First-principles data

According to PET-OMat-S (machine-learned potential), ZrV2TaSi8 [C222] has a modulus of rigidity (Hill average) of 110.4 GPa, a Young's modulus (Voigt–Reuss–Hill average) of 269.2 GPa, a Poisson's ratio (Voigt–Reuss–Hill average) of 0.219, a longitudinal sound velocity v_l (polycrystalline) of 7.277 km s⁻¹, a transverse acoustic velocity v_T in polycrystalline form of 4.366 km s⁻¹ and a Debye temperature Θ_D from the average sound velocity of 592.4 K.

According to PET-OMat-S+D3(BJ) (machine-learned potential), Al8Te4Se3S [P3m1] has a modulus of rigidity (Hill average) of 16.92 GPa, a Young's modulus (Voigt–Reuss–Hill average) of 42.24 GPa, a single-crystal elastic constant C11 of 80.24 GPa, a single-crystal elastic constant C12 of 20.95 GPa, a single-crystal elastic constant C13 of 8.86 GPa and a single-crystal elastic constant C33 of 36.52 GPa.

At the SevenNet-0+D3(BJ) (machine-learned potential) level, CdInAlO4 [R3m] shows a modulus of rigidity (Hill average) of 31.62 GPa, a Young's modulus (Voigt–Reuss–Hill average) of 88.77 GPa, a single-crystal elastic constant C11 of 198.0 GPa, a single-crystal elastic constant C12 of 117.2 GPa, a single-crystal elastic constant C13 of 127.4 GPa and a single-crystal elastic constant C33 of 263.0 GPa.

According to PET-OMat-S+D3(BJ) (machine-learned potential), 1T-SnSSe has a modulus of rigidity (Hill average) of 19.98 GPa, a Young's modulus (Voigt–Reuss–Hill average) of 50.50 GPa, a single-crystal elastic constant C11 of 112.0 GPa, a single-crystal elastic constant C12 of 31.29 GPa, a single-crystal elastic constant C13 of 15.65 GPa and a single-crystal elastic constant C33 of 32.90 GPa.